compound  case  functional  remark  IIR per cell (E ⊥ surface) [km/mol]
(101)-oriented alpha-cristobalite SiO2 with 4.9 Q3 Si-OH surface sites per nm²  band of the symmetric N-C stretch of CH3 bonded to N (2 modes per cell) at the reacting site after the step O-Mo(NMe2)3* → O-MoH(NMe2)2* + MeN=CH2 (earlier: Mo(NMe2)4 binds at O-H and loses NMe2 as HNMe2), simulation cell of 1.6 nm²  rev-vdW-DF2  not checked against measurements; the product may have lower forms  79